{"compound": "formation of [Ge(C₉H₆NO)(OH)₄]⁻ and H₂O from [Ge(OH)₅]⁻ and C₉H₇NO in aqueous media", "system": "ligand, in any protonation state: 8-hydroxyquinolinate", "method": "r²SCAN-D4/SMD//B3LYP-D4 with 12 explicit outer waters", "remark": "not checked against measurements, and ωB97M-V/SMD's mean absolute error on binding constants is 2.5 log units", "common logarithm of the reaction equilibrium constant at 25 °C": 7.5}
{"compound": "volume diffusion of carbon in iridium", "method": "DFT-PBEsol", "remark": "the same calculation in r2SCAN missed its lab check", "migration energy of the C interstitial [eV]": 1.73}
{"compound": "NH₂/NH₃-terminated GaN(0001) (3:1 ratio, one ligand on every top Ga)", "system": "etch step *Ga + *NH2 + HF(g) + HF(g) → *Ga-F + HF(g) + NH3(g) (HF turning NH2 into NH3, with a second HF as the proton's relay), surface area of 1.05 nm² per cell", "method": "r²SCAN+rVV10", "remark": "the polar slab has an unscreened field", "zero-point vibrational energy correction to the overall reaction energy, separated reactants to separated products [eV]": 0.01}
{"compound": "bixbyite In₂O₃", "system": "Al–Si defect pair (AlIn–SiIn), lowest formation energy configuration for each q", "method": "DFT-r2SCAN", "remark": "not checked against measurements", "defect relaxation volume in charge state +1 at EF = E_VBM [Å^3]": -18.3, "relaxation volume (charge state +1, electron reservoir at the CBM) [Å^3]": -12.9, "biaxial strain coefficient of the defect formation energy ((001) plane, tensile positive), lowest value over all orientations, charge state +1, Fermi energy at the valence-band edge [meV/%]": 127, "(dE_f/dε_∥)_max over orientations, (001) biaxial strain, tension positive, q = +1, EF = E_VBM [meV/%]": 281, "strain derivative of the defect formation energy for uniaxial stress along [110] (tensile strain positive), charge state +1, EF at the VBM, minimum over defect orientations [meV/%]": -17, "max ∂E_form/∂ε for [110] uniaxial stress, tension positive, maximum taken over orientations, charge state q = +1, εF = VBM [meV/%]": 135}
{"compound": "amorphous oxide with a metal composition of In:Ga:Zn = 1:4:1", "system": "O atom (neighbours Ga at 1.84 Å (which has 4 O), Ga at 1.87 Å (4 O), Ga at 1.88 Å (4 O); 2.55 Å from the defect) at an O vacancy (charge 0; the missing O was bonded to 3 Ga; nearest metals Ga at 1.4 Å, Ga at 1.7 Å, Ga at 2.4 Å, Ga at 3.5 Å and In at 3.6 Å), broadening width 1 eV, energies corrected to reproduce the experimental peak in ZnO", "method": "r²SCAN with a full core hole", "remark": "not checked against measurements; a learned potential made the glass", "height of the only peak in the O K-edge absorption cross-section [Mb]": 1.25}
{"compound": "In vacancy near the interface of Al₂O₃ on cation-terminated In₀.₅Ga₀.₅As(001)", "system": "6.4 Å into the In0.5Ga0.5As from interface 2, the lower cation-terminated (001) face of In0.5Ga0.5As against Al2O3, at a site bonded to 4 As", "method": "HISS", "remark": "one site in one model; one charge is only metastable; the same calculation in HSE06 missed its lab check", "(-2/-3) charge transition level above the VBM of In₀.₅Ga₀.₅As [eV]": 0.92}
{"compound": "Si₃Ge (space group P-4m2) in which Sb replaces 1.56% of the Ge atoms (1.9×10²⁰ cm⁻³)", "system": "ordered alloy, periodically repeated neutral dopants, lattice constants fixed at the undoped r2SCAN values, no SOC", "method": "LAK on r²SCAN geometries", "remark": "the same calculation in HSE06 missed its lab check", "conductivity effective mass along c (pristine host, rigid-band model, same electron density) [m_0]": 0.315, "optical effective mass for E ⊥ c (pure host, rigid bands, equal electron count) [m_0]": 0.557}
{"compound": "amorphous InGaO_x (In/Ga = 1/1)", "system": "In atom (bonded to 5 O at 2.04 to 2.26 Å) (the higher in coupling of 2 such), defect-free, melt-quenched sample 6", "method": "HSE06 on r²SCAN geometries", "remark": "such values missed their lab check, which had only other elements; a learned potential made the glass; the sign means little, as η is near 1", "¹¹⁵In quadrupolar coupling constant C_Q [MHz]": 228}
{"compound": "reaction N₂O* → N₂* + O* on Ru(0001) precovered with 0.6 p-cymene per nm²", "system": "1.59 nm² cell, cymene: p-cymene", "method": "RPBE//rev-vdW-DF2", "remark": "not checked against measurements", "reaction energy with each species adsorbed separately [eV]": -3.02}
{"compound": "VC", "space_group": "#225", "system": "F interstitial migration, ground state F on a C site with the C atom pushed out, 1 bar F₂, dilute limit, no compound formation", "method": "RPBE + harmonic transition-state theory on rescaled r²SCAN geometries and vibrations", "remark": "not checked against measurements; run without spin, though r2SCAN would give the crystal moments; the small cell strains the saddle, raising its energy; a lower path may have been missed", "common logarithm of the permeability coefficient in atoms per metre per second at 100 °C": -31.8, "common logarithm of the permeability coefficient in atoms per metre per second at 400 °C": -9.0, "common logarithm of the permeability coefficient in atoms per metre per second at 800 °C": 1.6}
{"compound": "Q³ α-cristobalite SiO₂(101) surface (4.9 SiOH nm⁻²)", "system": "band of the bend of OH bonded to Si (mixed with the Si-O stretch of OH bonded to Si; the 3rd highest in wavenumber of 3 such; 2 modes per cell) at the reacting site before the step Sn-O-H* + HfCl4 → Sn-O-HfCl3* + HCl (earlier: SnCl4 binds at O-H and loses Cl as HCl, then H2O replaces the grafted group's Cl with OH, releasing HCl (three times)), in-plane cell area of 1.6 nm²", "method": "r²SCAN+rVV10", "remark": "such values missed their lab check in r2SCAN+rVV10", "harmonic wave number of the lowest-energy mode in the band [cm^-1]": 873, "maximum harmonic wavenumber among the band's modes [cm^-1]": 900, "harmonic vibrational wavenumber for light polarised along the surface normal [cm^-1]": 898, "harmonic wavenumber for an electric field parallel to the surface [cm^-1]": 878}
{"compound": "diffusion of the pair of substitutional As and a vacancy on Si sites along the Σ11 (113)[1-10] symmetric tilt grain boundary in fluorite NiSi2", "method": "DFT-r2SCAN", "remark": "not checked against measurements", "activation energy for migration along [11̄0] [eV]": 1.61, "activation energy for migration along [332̄] [eV]": 2.39, "migration barrier along the easiest direction, referenced to bulk [eV]": 0.13, "migration barrier in the easiest direction minus the bulk's, plus the segregation energy [eV]": -0.68}
{"compound": "3C-SiC", "space_group": "#216", "system": "W on the Si site (WSi), charge state 0, 2 unpaired spins, defect concentration 1e20 cm⁻³", "method": "PBEsol (partly with r²SCAN force constants) + T-matrix and Boltzmann transport", "remark": "the same calculation in r2SCAN missed its lab check; leaves out scattering by the defect's spin or reorientation; from a small supercell, whose images affect the defect strongly; the force constants are rough; sensitive to a small gap between the defect's levels", "average phonon-defect scattering rate at 2 THz due to the mass difference only [ns⁻¹]": 3.9, "average phonon-defect scattering rate at 3 THz due to the mass difference only [ns⁻¹]": 55, "average phonon-defect scattering rate at 4 THz due to the mass difference only [ns⁻¹]": 720, "average phonon-defect scattering rate at 6 THz due to the mass difference only [ns⁻¹]": 120, "average phonon-defect scattering rate at 8 THz due to the mass difference only [ns⁻¹]": 65, "average phonon-defect scattering rate at 12 THz due to the mass difference only [ns⁻¹]": 68}
{"compound": "CH₃NCH₂CH(CH₃)O adsorbate on Al/Cu-terminated θ-phase CuAl₂(101)", "method": "rev-vdW-DF2", "Bader net charge Q_ads [e]": -1.63, "adsorption-induced work function change at a coverage of one adsorbate per 1.41 nm² [eV]": -0.62, "highest harmonic wavenumber of the adsorbate [cm^-1]": 3014}
{"compound": "Ge(111) capped by a monolayer of H, one on each topmost Ge", "system": "etch step (*Ge)3GeCl + H2O(g) → (*Ge)2GeCl(OH) + *GeH (H2O breaking the Ge-Ge back bond), surface area of 1.25 nm² per cell", "method": "ωB97M-V//r²SCAN+rVV10", "remark": "r2SCAN+rVV10 missed its lab check on barriers", "ΔE‡ relative to the adsorbed state [eV]": 2.36, "energy of the TS referenced to the separated reactants [eV]": 2.15, "activation energy of the reverse reaction [eV]": 1.34}
{"compound": "thermal ALD of HfSi on Si-terminated HfSi(210) (axes b < c < a) from Hf(CH3)2Cp2, then Si2Cl6, then H2", "system": "doses: 10 Pa for 2 s then 100 Pa for 10 s then 100 Pa for 10 s, with 5 s purges", "method": "a mean-field microkinetic model on RPBE//rev-vdW-DF2 (worse than guessing on published processes)", "remark": "this model missed its lab check; the model has no sink for the precursor's carbon, so any that stays limits growth; some by-products' volatility is assumed; no growth of HfSi; that may be false, as this functional puts deposition too far uphill", "net growth per cycle (GPC) of Hf at 400 °C [atoms/nm²]": 0.00, "net growth per cycle (GPC) of Si at 400 °C [atoms/nm²]": 0.00}
{"compound": "HfO₂ (polar orthorhombic, Pca2_1) with Ca on 3.12% of cation sites and O-site vacancies of which 1.56% of O sites are compensating and 3.12% uncompensated", "system": "mechanically free, single Hf₃₁CaO₆₁ SQS, monodomain, long axis as 1, polarization as 3, sign of P taken from the fluorite reference", "method": "DFT (LDA)", "remark": "not checked against measurements", "piezoelectric tensor component e33 [C/m2]": -1.60, "piezoelectric tensor component e31 [C/m2]": -0.99, "piezoelectric tensor component e32 [C/m2]": -1.29, "piezoelectric tensor component e15 [C/m2]": -0.11, "piezoelectric tensor component e24 [C/m2]": 0.64}
{"compound": "transition state in the aqueous oxidation of the Ge-Si bond of GeH3-SiH3 (a cluster model of SiGe) by peracetic acid with HF", "system": "3 further explicit waters, etchant at 1 mol/L, its parts already together, one-step oxidation; at this point: Ge-O forms, Si-O forms, Ge-Si breaks, O-O breaks and H transfer", "method": "B3LYP-D4/C-PCM", "distance between the central Ge and the leaving Si [Å]": 2.494, "imaginary frequency (absolute value) [cm^-1]": 549, "internuclear distance of the nascent Ge–O bond [Å]": 2.669, "entering group–reaction centre–leaving group angle [°]": 42}
{"compound": "adlayer of chd on Al/Ru-terminated RuAl(110)", "system": "1.77 nm² cell, chd: 1,3-cyclohexadiene", "method": "RPBE//rev-vdW-DF2", "remark": "not checked against measurements", "average E_ads at 0.6 adsorbates/nm², negative for exothermic adsorption [eV]": -0.73, "average E_ads at 1.1 adsorbates/nm², negative for exothermic adsorption [eV]": -0.75, "average E_ads at 1.7 adsorbates/nm², negative for exothermic adsorption [eV]": -0.68, "average E_ads at 2.3 adsorbates/nm², negative for exothermic adsorption [eV]": -0.66, "average E_ads at 3.4 adsorbates/nm², negative for exothermic adsorption [eV]": 0.28, "average E_ads at 3.9 adsorbates/nm², negative for exothermic adsorption [eV]": 0.52}
{"compound": "amorphous InZnO_x (In/Zn = 5/1)", "system": "Zn atom (bonded to 4 O; 2.93 Å from the defect) at interstitial H (charge -1; as H on metal; nearest metals In at 1.8 Å, Zn at 1.9 Å, In at 2.8 Å, Zn at 2.9 Å and In at 2.9 Å)", "method": "LAK on r²SCAN geometries", "remark": "such values missed their lab check; a learned potential made the glass; usually not the lowest form at this charge; the sign means little, as η is near 1", "zinc-67 quadrupolar coupling C_Q [MHz]": 23.0}
{"compound": "decomposition of adsorbed CHCCH to adsorbed CHC and adsorbed CH on the Rh(100) surface", "method": "harmonic transition-state theory on RPBE//rev-vdW-DF2", "base-10 logarithm of the forward reaction rate constant in s⁻¹ at 200 °C": 3.6, "base-10 logarithm of the forward reaction rate constant in s⁻¹ at 300 °C": 5.2, "base-10 logarithm of the forward reaction rate constant in s⁻¹ at 400 °C": 6.4, "log₁₀(k_−1/s⁻¹), reverse step, per site with θ = 1 for each reacting adsorbate, T = 300 °C": -1.5}
{"compound": "bare GaAs(110)", "system": "etch step *AsH2 + *AsH → *As + AsH3(g) (AsH3 forming from AsH2 and a neighbouring AsH; once the site has reacted with 3 HF), 1.35 nm² cell", "method": "RPBE//r²SCAN+rVV10", "remark": "not checked against measurements; a better way to the gas may need less; the product's form varies between like surfaces; the reference surface relaxed to a lower form", "energy required to desorb the volatile reaction product [eV]": 0.33}
{"compound": "reaction Hf(CH3O)(MeCp)(CH3)* → Hf(CH3O)(CH3)* + (MeCp)* on Hf/N-terminated HfN(100)", "method": "harmonic transition-state theory on rev-vdW-DF2", "remark": "this method missed its lab check on barriers", "base-10 logarithm of the forward reaction rate constant in s⁻¹ at 200 °C": -3.0, "base-10 logarithm of the forward reaction rate constant in s⁻¹ at 300 °C": -0.3, "base-10 logarithm of the forward reaction rate constant in s⁻¹ at 400 °C": 1.6, "log₁₀(k_−1/s⁻¹), reverse step, per site with θ = 1 for each reacting adsorbate, T = 300 °C": 4.0}
{"compound": "aqueous-phase hydrolysis of the Ge-O linkage by H₃O⁺ in the Ge(OGeH₃)₂(OH)-OGeH₃ cluster representing GeO₂", "system": "explicit solvation by 3 further H2O, 1 mol dm⁻³ etchant, by an associative mechanism", "method": "LC-ωPBE-D3(BJ)/SMD//B3LYP-D4", "remark": "this method missed its lab check; probably too high, as the hydronium must stay beside the bond", "free energy at 25 °C of the third activated complex (cleavage of the Ge-O bond) with the separated reactants taken as zero [kJ mol⁻¹]": 50.4, "relative Gibbs energy of the post-reaction complex (25 °C, separated reactants as zero) [kJ mol⁻¹]": 26.0}